| Compound | Symmetry | Case | Theory | Remark | Result |
|---|---|---|---|---|---|
| Zn8SeTe7 | Pmm2 | - | vdW-DF | doubtful: it includes the strain energy of another functional's geometry | heat of formation -0.4 eV per atom |
| Fe6SiN2 | P-31m | at 15 GPa | HSE06 | - | calculated band-gap energy 0.0 eV |
| VHfO4 | No. 12 | +1.6% biaxial strain in the (001) plane | PBEsol | - | volume per atom 13 Å³ per atom |
| V2SnHf2Te10 | No. 164 | - | rVV10 | - | lowest Γ-point phonon frequency excluding acoustic modes (imaginary reported as negative) 10.74 1/cm |
| Sr4SSe3 | P4/mmm | - | PBEsol | - | volume per atom 29 Å³ per atom |
| Zr3GeP | No. 2 | - | PBEsol | - | heat of formation -0.9 eV per atom |
| NiCo5Fe2 | No. 139 | -3% uniaxial strain along [001] | r2SCAN | - | volume per atom 11 Å³ per atom |
| In2Bi2La2O | No. 139 | - | HSE06 | - | calculated band-gap energy 0.0 eV |
| TiPt8 | I4/mmm | -3% uniaxial strain along [110], other dimensions held | GFN1-xTB (tight binding) | - | total energy per atom referenced to zero strain 9.824 meV atom⁻¹; stress along the uniaxial loading direction (positive for tension) -7.074 GPa |
| omega-phase Ti | - | +3.6% shear strain between [11-20] and [1-100] | HSEsol | - | density of states within about 0.2 eV of the Fermi energy 0.479 states/eV per atom; mean carrier speed at the Fermi energy 2.444 10⁵ m/s; total energy per atom referenced to zero strain 4.524 meV atom⁻¹; shear stress component 2.588 GPa |
| Pb2Si5C | No. 156 | - | r2SCAN | - | heat of formation 0.7 eV per atom |
| GeH3BCl5NSi | P21/m | at 1 GPa | HSE06+D3 | - | calculated band-gap energy 6.2 eV |
| AgNCO | No. 63 | - | HSE06+D3 | doubtful: it relaxed to a cell whose proportions differ from the given one's by over 8% | calculated minimum direct band gap 3.768 eV |
| Co4Y2Si3P | No. 99 | +1% uniaxial strain along [110] | r2SCAN | - | magnetization M 0.1 μ_B/atom |
| brownmillerite In2Sr2O5 | - | -1.5% uniaxial strain along [010], other dimensions held | PBEsol | doubtful | directionally averaged hole effective mass (harmonic mean) 0.717 m₀ |
| TiNi6Ga | P4/mmm | - | r2SCAN+SOC | - | density of states within about 0.2 eV of the Fermi energy 0.766 states/eV per atom |